## CaMg4Sb2Te2 [P-3m1]
optB86b-vdW results
computed minimum direct energy gap: 1.65 eV

## PdSi₃As₄ [I4̄2m, #121]
r2SCAN meta-GGA results
atomic volume: 21.3 Å^3/atom

## BiAcSb₂O₈ [C2, #5]
r2SCAN meta-GGA results
largest squared coupling factor of the longitudinal thickness mode: 10.0 %
largest d_33 over all crystal orientations: 21.4 pC/N
piezoelectric coefficient e_33 along the direction of its maximum: 1.66 C m⁻²
largest transverse piezoelectric stress coefficient e31,f of a film clamped in plane: 2.00 C m⁻²
maximum longitudinal piezoelectric voltage coefficient: 100.8 mV m/N
maximum energy harvesting figure of merit e31,f²/ε: 17.3 GPa

## SiO₂H₂F₂ [P2₁/c, #14], gap: G0W0
the Bethe-Salpeter equation (on r2SCAN's bands) results
S_1 exciton binding energy (BSE): 1.191 eV
energy of the first bright exciton relative to the lowest singlet exciton: 0.000 meV
energy of the first non-dark singlet exciton relative to the lowest singlet: 0.000 meV
total oscillator strength density of the lowest-lying bright exciton: 0.20 per nm³
oscillator strength of the first bright exciton along its strongest polarization direction: 0.6 per nm³
exciton singlet–triplet splitting: 288.6 meV